Within learned potential, on a structure that it relaxed and DFT didn't, the Zr3TaN4(100) surface (Pm-3m) is found to have a CO adsorption energy E_ads by machine-learned force field (MLFF-optimised geometry, not re-optimised with DFT) of -1.23 eV.
Within DFT-r2SCAN, the MgNiIn(211) surface (F-43m) (non-spin-polarized) is found to have a surface energy γ of 1.13 J m⁻².
the Mn3SnC(310) surface (Pm-3m) was studied in DFT-r2SCAN, where its WF equals 4.16 eV.
Within the study of adsorption in HSE06+D4 (starting from r2SCAN's structures), the tetragonal yttrium pyrogermanate(001) surface (slab: large) is found to have a HSE06+D4 adsorption energy of oxygen of 3.60 eV, a H2O adsorption energy (HSE06+D4) of -1.37 eV and an oxygen adsorption energy minus H2O adsorption energy from HSE06 with the D4 dispersion correction of 4.96 eV.
the FeNi2Ir2(0001) surface (R-3m) was studied in DFT-r2SCAN, where its surface energy γ equals 2.08 J m⁻².
Within DFT-r2SCAN, Cu2W2O7 (P2_1/c) is found to have a calculated density of 6.76 g/cm³, a formation energy ΔEcp relative to the most competing phases of 79 meV atom⁻¹ and an E_coh of 5.71 eV atom⁻¹.
Within DFT-r2SCAN, CaY7SbSi3O20 (P1) is found to have a calculated density of 4.50 g/cm³ and an E_coh of 6.65 eV atom⁻¹.
NaLa4Pd15 (P4/mmm) was studied in DFT-r2SCAN (remark: the magnetic order is undecided), where its maximum local magnetic moment equals 0.25 Bohr magnetons, its volume magnetization μ0M equals 0.02 T, its absolute spin polarisation at the Fermi level equals 14 % and its min(E_non-FM) − EFM equals 0.0 meV per magnetic atom.